1. clean Ru(0001), tetrakis(tert-butoxo)hafnium adsorbed on a full inhibitor layer of butylphosphonic acid (bound by BuPO3H2 → PC4H10O3* + ½ H2; 5.7 per nm²), cell footprint 1.57 nm², gas pressure set to 10 Pa: transition-state theory on rev-vdW-DF2//r2SCAN+rVV10 (remark: not checked against measurements; the reference layer relaxed to a lower form; with estimated vibrations) log10 of the equilibrium fractional coverage of the molecular (non-dissociated) precursor state at 250 °C, ignoring its reactions -10.4
2. the reaction Ti(CH3CH(CH3)O)* + H* → Ti* + CH3CH(CH3)OH* on Al-terminated γ-TiAl(110): RPBE//rev-vdW-DF2 (remark: this method puts whole depositions too far uphill) ΔE of reaction with adsorbates at infinite separation 1.61 eV